First-principles data

GeSb₂Te₄ [R3m], Bi_Te (next to 3 Sb), 1 in 16 by PET-OMat-S (machine-learned potential) (remark: doubtful: it includes the strain energy of another functional's geometry) -> substitution energy 0.2 eV
Na₂Li₂B₂O₅ [P1] by MACE-MPA-0 (machine-learned potential) -> shear modulus (Hill average) 26.38 GPa, Young's modulus (Hill average) 68.38 GPa, highest zone-centre vibration of the computed cell 1333 cm⁻¹, energy of mixing from Na4B2O5 and Li4B2O5 in the C2/c structure 9.679 meV/atom, Poisson's ratio (Hill average) 0.296, longitudinal speed of sound in a polycrystal 6.318 km/s
wurtzite MgO, V_O⁰, 48-atom cell, O-rich by SevenNet-l3i5 (machine-learned potential) -> defect formation energy 6.2 eV
(11-20) CrPtTe₂ surface [P-3m1], 4.2 Å film by LDA -> net moment 0.6 μB/atom